DFT results

indium gallium zinc oxide InGaZnO4 (P2/m, monoclinic), oxygen–gallium divacancy (VO–VGa), Ga and Zn ordered in rows, charge 0, spin 1/2, on the O site with 2 Ga and 2 Zn at a mean 1.99 Å, about C1 symmetry, nucleus: In with 6 O at 2.10 to 2.26 Å, 4.75 Å from the atom with the most spin by HSE06 (remark: the isotropic part lacks core polarization) → isotropic ¹¹⁵In hyperfine coupling a -13.0 MHz, axial ¹¹⁵In hyperfine coupling b (A∥ = a + 2b) 0.45 MHz
bixbyite In2O3, substitutional magnesium impurity at the indium site (MgIn), charge 0, spin 1/2, on the In site with 6 O at a mean 2.19 Å, about C2 symmetry, nucleus: In with 6 O at 2.17 to 2.23 Å, 2.23 Å from the atom with the most spin, mean of 2 alike by DD-PBE0 on HSE06 geometries (remark: a lower, rearranged state exists; the isotropic part lacks core polarization) → isotropic ¹¹⁵In hyperfine coupling a -60.7 MHz, axial ¹¹⁵In hyperfine coupling b (A∥ = a + 2b) -1.49 MHz